Simulation summary

r2SCAN+rVV10 predicts that the etch step (*Si)2(*SiCl)Si• + CHF3(g) → (*Si)2(*SiCl)SiF + CHF2(g) (the dangling bond taking F from CHF3) on Si(100)-2×1 with the dangling bond of every dimer atom saturated by one Cl (simulation box with 1.18 nm² in-plane area) has a change in the cell's outward dipole (at the transition state, from the surface before the step) of 0.34 e Å, a Hirshfeld charge of the reacting Si atom (at the transition state) of 0.09 e, a Hirshfeld charge of the reacting C atom (at the transition state) of 0.25 e, a Hirshfeld charge of the reacting F atom (at the transition state) of -0.14 e and a change in the cell's outward dipole (after the step, with any gaseous product gone, from the surface before the step) of -0.07 e Å.